First-principles data

crystal; system; method; remark; net growth per cycle (GPC) of Ir at 300 °C [atoms/nm²]; net growth per cycle (GPC) of Ir at 400 °C [atoms/nm²]
Ir thermal ALD on Ir(111) with IrCl(CO)₃ as the precursor and Si₂H₆ as the co-reactant; doses: 10 Pa for 2 s then 100 Pa for 10 s, with 5 s purges; a mean-field microkinetic model on RPBE//rev-vdW-DF2 (worse than guessing on published processes); "this model missed its lab check; the model has no sink for the precursor's carbon, so any that stays limits growth; some by-products' volatility is assumed; unlimited, CVD-like growth from an endless supply of gas"; 44; 720